First-principles data

La2Co2O5 (C2/c) by GGA-PBEsol => average volume per atom 12 A^3/atom
CrPd3Cu3 (P6_3/m) by GGA-PBEsol (remark: not the ground state) => average volume per atom 13 A^3/atom
Ge2Si2C(010) surface (Cm), 7.2-Å-thick slab by vdW-DF3-opt1 => computed E_g (direct) 0.224 eV
β-SrSi2 (I41/amd), Zr substituting for Sr, 1 in 10 by r²SCAN => electronic DOS in a window of about ±0.4 eV centered on the Fermi energy 0.280 states/eV per atom
Au5Ag2Al(100) surface (Pbam), 14.0-Å-thick slab by PET-OMAD-S (machine-learned potential) => γ_surf 1.2 J/m²
ordered Mg0.5Hg0.5Te (P3m1), substitutional lithium on the magnesium site (Li_Mg), 1 out of 9 by HSE => computed largest E_g near the Fermi energy 1.006 eV, computed E_LUMO − E_HOMO 0.000 eV
OsTlO3 (R-3) by HSEsol (remark: doubtful: the cells may be in different spin or electronic states, so their differences needn't come from the stated change) => computed E_LUMO − E_HOMO 0.289 eV
K2YSbSe4 (P2/m), P substituting for Se (next to 1 Sb and 2 Y), 1 in 16 by PET-MAD-S 1.6 (machine-learned potential) => substitution energy E_sub 1.7 eV
MgMn4O8 (C2) by GGA-PBEsol => unit cell dimension a 9.608 Å, b 5.516 Å, c lattice constant 6.275 Å
Ag2Cu3In (P3m1) by r2SCAN+D3(BJ) => electronic DOS in a window of about ±0.4 eV centered on the Fermi energy 0.299 states/eV per atom
TaRuCoZn (F-43m) by SevenNet-0 (machine-learned potential) => lowest optical-branch frequency at the BZ center (negative for an imaginary mode) 90.67 cm-1
MnFe2Co3(010) surface (Cmmm), 8.0-Å-thick slab by SOGGA => workfunction 4.9 eV